compound & system & functional & DOS near E$_F$ (about ±0.2 eV) [states/eV per atom] & average v$_F$ [10⁵ m/s] & total energy per atom referenced to zero strain [meV/atom] & average in-plane stress (tensile positive) [GPa] \\
\hline
rock-salt CdTe & (111)-plane biaxial strain: +0.75% & vdW-DF3-opt2 & 0.488 & 5.526 & 0.468 & 0.490 \\